Simulation summary

| crystal | space group | case | method | remark | result |
|---|---|---|---|---|---|
| GaN | - | Au_i, charge +2, spin 1/2, about Cs symmetry, nucleus: N with 2 Ga at 1.89 Å and 1 Au at 1.90 Å, with the most spin | PBEsol on HSE06 geometries | - | ¹⁴N isotropic hyperfine coupling constant 18.7 MHz; dipolar hyperfine coupling T of ¹⁴N (A∥ = A_iso + 2T) 28.9 MHz; ¹⁴N quadrupole coupling constant e²qQ/h 2.59 MHz; N↑ − N↓ in the atom's Voronoi cell 0.598 electrons |
| AlN | - | Ca_Al–Zr_Al, charge -1, spin 1/2, about Cs symmetry, nucleus: N with 4 Al at 1.92 to 1.95 Å and 1 Zr at 2.73 Å, 2.73 Å from the atom with the most spin | r²SCAN on HSE06 geometries | rough, as it's sensitive to the k-mesh; in a test radical the isotropic part was over 25% off the all-electron value | ¹⁴N isotropic hyperfine coupling constant 6.93 MHz; dipolar hyperfine coupling T of ¹⁴N (A∥ = A_iso + 2T) 0.77 MHz |
| BN | #216 | C_N–V_B, charge 0, spin 1, about C3v symmetry, nucleus: N with 4 B at 1.56 to 1.58 Å, 2.47 Å from the atom with the most spin, mean of 3 alike | PBEsol on HSE06 geometries | - | ¹⁴N isotropic hyperfine coupling constant 2.35 MHz; dipolar hyperfine coupling T of ¹⁴N (A∥ = A_iso + 2T) 1.13 MHz; ¹⁴N quadrupole coupling constant e²qQ/h 0.25 MHz; N↑ − N↓ in the atom's Voronoi cell 0.035 electrons |